| Formula | Symmetry | Functional | Remark | Mixing energy relative to SrInSn4 and CaInSn4 in the Immm structure [meV/atom] |
|---|---|---|---|---|
| monoclinic SrCaIn2Sn8 | C2/m | vdW-DF2 | doubtful: it includes the strain energy of another functional's geometry | 0.830 |